DFT results

Within DFT-r2SCAN, Cu3Si [P63/mmc] is found to have an interband ε2 (0.5 eV) of 18, an interband ε2 (0.75 eV) of 7.2, an interband ε2 (1 eV) of 10, an interband ε2 (1.25 eV) of 8.2, an interband ε2 (1.5 eV) of 8.2 and an interband ε2 (2 eV) of 7.3.
Within DFT-r2SCAN, Pt5Zn6 [Immm] is found to have a states at the Fermi level of 0.22 per eV per atom.